First-principles data

According to DFT (PBEsol), alpha-CTa₂ (-3.6% (0001) biaxial strain) has a resistivity ρ at 300 K of 13 μΩ·cm. Experimentally, unstrained CTa2 (P-3m1) has a resistivity of 49 μΩ cm (293 K). At the DFT (PBEsol) level, AlB2-type B₂Mg [P6/mmm, hexagonal] (remark: doubtful) shows a resistivity ρ at 300 K of 6 μΩ·cm. As measured, B2Mg (P6/mmm) has a resistivity of 10 μΩ cm (AlB2 type, 300 K, clean sample). According to DFT (PBEsol), AlCMo₂ [P6̄m2, hexagonal] (fixed Mo₂CSi cell) has a resistivity ρ at 300 K of 27 μΩ·cm. According to DFT (PBEsol), the Zr-Hf compound Zr₃Hf [Pm3̄m, cubic] (remark: doubtful) has a resistivity ρ at 300 K of 32 μΩ·cm.